r²SCAN predicts that CaLaGa₃O₇ (space group Cmm2) has a D_calc of 4.99 g/cm3, an energy above the lowest-energy combination of other phases of 2 meV per atom and an atomization energy per atom of 5.54 eV/atom.

r²SCAN gives Zr₃Rh (space group I4̄2m) (no spin) a D_calc of 7.59 g/cm3, an atomization energy per atom of 6.07 eV/atom and a DOS(EF) of 1.22 per eV per atom. Experimentally, Zr3Rh (amorphous) has a density of 7.56 g/cm³ (melt-spun metallic glass, nominal composition).

r2SCAN+U predicts that V₃MoO₆ (space group R3) has a D_calc of 5.40 g/cm3 and an energy above the lowest-energy combination of other phases of 14 meV per atom.

r2SCAN+rVV10 gives tetradymite-type Bi₂TeSe₂ a D_calc of 7.55 g/cm3, an energy above the lowest-energy combination of other phases of 41 meV per atom and an atomization energy per atom of 2.95 eV/atom. Experiment gives Bi2TeSe2 (R-3m) a density of 7.94 g/cm³ (skippenite, calculated from X-ray cell).

r²SCAN gives AgHgS (space group P2₁/c) a D_calc of 7.90 g/cm3, an energy above the lowest-energy combination of other phases of 46 meV per atom and an atomization energy per atom of 2.21 eV/atom.

r2SCAN+rVV10 predicts that Pd₂BiSe (space group P6̄m2) has a D_calc of 10.21 g/cm3, an atomization energy per atom of 3.84 eV/atom and a DOS(EF) of 0.513 per eV per atom.

rev-vdW-DF2 gives ScInS₃ (space group Cmc2₁) a D_calc of 3.65 g/cm3 and an energy above the lowest-energy combination of other phases of 49 meV per atom.

r2SCAN+rVV10 predicts that BiScSe (space group P4/nmm) has a D_calc of 7.31 g/cm3, an energy above the lowest-energy combination of other phases of 111 meV per atom, an atomization energy per atom of 4.34 eV/atom and a DOS(EF) of 0.46 per eV per atom.